Formula & Space group & Method & Energy of hydrolysis to HF [eV per H₂O] \\
\hline
PbZrF6 & Cmme & r2SCAN+rVV10 & 0.74 \\